According to r²SCAN+rVV10, a self-trapped hole (STH) in tetragonal AgInSe₂ (remark: no self-trapped carrier was found) has an E_ST of 0.00 eV.
At the DFT-r2SCAN level, the (0 4 1) surface of Tm₂ReB₆ (thulium rhenium boride) (No. 55) (outermost layer B, subsurface 2 B) shows a surface relaxation Δz of the outer B atoms (relative to the slab center, outward positive) of -0.32 Å.
At the r²SCAN with HSE06 band edges level, an aluminum dopant on a silicon site in BaSi₂O₅ (No. 62) (in the growth that favours it most) shows a defect formation energy E^f for a mid-gap Fermi level of 0.59 eV.
At the DFT-r2SCAN level, the (10-11) surface of Ni7B3 (P63mc) (ending in 3 Ni over Ni) shows a WF of 4.65 eV.
According to DFT-r2SCAN, the (010) surface of Mn3NiIr4 (Pmmm) (ending in MnNiIr2 over Mn2Ir2 and, on the other side, ending in Mn2Ir2 over MnNiIr2) has an averaged surface energy E_surf of 2.81 J/m² and a mean surface stress (f_xx + f_yy)/2 (tension positive) of 2.0 N/m.
At the r²SCAN+rVV10 level, the (0001) surface of Mg₃Sb₂ (magnesium antimonide) (No. 164) (outermost layer a half-occupied layer of Mg, subsurface Sb) shows a surface energy per unit area of 0.53 J/m².
At the r²SCAN+rVV10 with HSE06 band edges level, a fluorine dopant on a selenium site in Ca₂SiSe₄ (No. 62) (site 4c at 0.41 0.25 0.25) (remark: further charges may be stable) shows a ZPL for capture of a valence-band hole (initial charge state -1) of 1.94 eV, a reorganization energy for hole capture by the q = -1 defect of 0.84 eV, a ⟨ħω⟩ (h⁺ capture, initial q = -1) of 31 meV, a HR factor S, lower limit (h⁺ capture, charge state -1) of 27.3, a classical energy barrier for hole capture by multiphonon emission at charge -1 of 0.35 eV and a PL peak position for radiative hole capture by the -1 charge state of 1.09 eV.
According to DFT-r2SCAN, the (0 1 0) surface of KCuAlF₆ (potassium copper aluminum fluoride) (No. 62) (outermost layer a half-occupied layer of F, subsurface a half-occupied layer of AlF₂, a half-occupied layer of F and KCuF₂) has a surface relaxation Δz of the outer F atoms (relative to the slab center, outward positive) of 0.69 Å.
According to DFT-r2SCAN, intermetallic AuSn(0 0 1) surface (No. 62) (outermost layer AuSn, subsurface AuSn) has a surface relaxation Δz of the outer Au atoms (relative to the slab center, outward positive) of -0.11 Å and a surface relaxation Δz of the outer Sn atoms (relative to the slab center, outward positive) of -0.12 Å.
At the DFT-r2SCAN level, intermetallic Mg₅In₅Ga₂(0 0 1) surface (No. 12) (outermost layer Mg₂In, subsurface InGa₂) shows a WF of 3.89 eV.
According to DFT-HSE06, a neutral oxygen vacancy defect (on the site with bonds of Hf 2.03, Hf 2.14, Hf 2.14 Å) in HfO₂ (hafnium oxide) (polar orthorhombic, neutral charge state) (remark: this method missed its lab check) has an E_f relative to half a free O₂ molecule of 6.57 eV.
At the DFT-r2SCAN level, ordered Hg₀.₅Zn₀.₅S(1 0 0) surface (No. 26) (outermost layer HgS, subsurface ZnS and, on the other side, outermost layer ZnS, subsurface HgS) shows an averaged surface energy E_surf of 0.32 J/m² and a mean surface stress (f_xx + f_yy)/2 (tension positive) of 0.2 N/m.
At the r²SCAN+rVV10 level, NbV₂S₆ (niobium vanadium sulfide) (No. 12) shows a mean atomic volume of 19.0 Å³/atom.
At the r²SCAN with HSE06 band edges level, a nitrogen dopant on a sulfur site in Dy₂OS₂ (No. 14) (site 4e at 0.42 0.22 0.47, in the growth that favours it most) shows a defect formation energy E^f for a mid-gap Fermi level of 1.90 eV.
At the DFT-r2SCAN level, the (0 0 1) surface of NaGaH₄ (sodium gallium hydride) (No. 63) (outermost layer H, subsurface NaGaH₂) shows a mean in-plane tensile surface stress of 0.2 N/m.
At the DFT-r2SCAN level, a chemically disordered alloy of MnIr₀.₇₅Rh₀.₂₅ (No. 123) shows a formation energy per atom of -0.46 eV/atom.